| formula | symmetry | case | theory | remark | relative energy E_rel (reference: P-43m ordering) [meV/atom] |
|---|---|---|---|---|---|
| ScB3N4 | Amm2 | Ima2 order | RPA@r2SCAN | doubtful: a label or description may not fit the structure that was computed | -237.8 |
| HgZn3S4 | Amm2 | Ima2 order | r²SCAN | - | 8.749 |